Simulation summary

## germanium/Si1−xGex (x = 0.84375) heterostructure, coherently strained to (001)-oriented Si0.1875Ge0.8125
HSE06+SOC results
CBM of Si0.15625Ge0.84375 relative to Ge: 0.030 eV
VBM of Ge relative to Si0.15625Ge0.84375: 0.161 eV
calculated band gap E_g of Ge: 0.710 eV
calculated band gap E_g of Si0.15625Ge0.84375: 0.901 eV